Simulation summary

[DD-PBE0 on HSE06 geometries] InGaZnO4 (P2/m, No. 10), zinc on the gallium site complexed with lithium on the zinc site (Zn_Ga–Li_Zn), Ga and Zn ordered in rows, charge -1, spin 1/2, about C1 symmetry, nucleus: Zn with 4 O at 1.97 to 1.99 Å, 1.97 Å from the atom with the most spin (remark: the isotropic part lacks core polarization): ⁶⁷Zn Fermi contact parameter a = -18.8 MHz, ⁶⁷Zn dipolar hyperfine coupling T (A∥ = a_iso + 2T) = -1.08 MHz
[PBEsol on HSE06 geometries] wurtzite AlN, interstitial hydrogen complexed with zinc on the aluminum site (H_i–Zn_Al), charge +1, spin 1/2, about Cs symmetry, nucleus: Zn with 1 H at 1.85 Å, 3 N at 1.89 to 2.04 Å and 2 Al at 2.62 to 2.63 Å, part of the defect, 2.04 Å from the atom with the most spin (remark: the isotropic part lacks core polarization): ⁶⁷Zn Fermi contact parameter a = -28.3 MHz, ⁶⁷Zn dipolar hyperfine coupling T (A∥ = a_iso + 2T) = 6.61 MHz
[r²SCAN on HSE06 geometries] zincite (ZnO), zinc monovacancy complexed with sulfur on the oxygen site (V_Zn–S_O), charge +1, spin 1/2, about C1 symmetry, nucleus: Zn with 4 O at 1.94 to 1.98 Å, 3.57 Å from the atom with the most spin (remark: the isotropic part lacks core polarization): ⁶⁷Zn Fermi contact parameter a = -6.89 MHz, ⁶⁷Zn dipolar hyperfine coupling T (A∥ = a_iso + 2T) = 1.16 MHz